Rb3CoH6 in Fm-3m, No. 225 (+2.4% biaxial strain in the (111) plane, other dimensions held) was studied in DFT (PBEsol), where its conduction-band effective mass equals 0.68 m0.